Simulation summary

Calculations on the La-Ir-Zn compound La3Ir4Zn7 [C2/m] with DFT-r2SCAN yield a resistivity times mean free path along worst axis of 37.0 ×10⁻¹⁶ Ω m².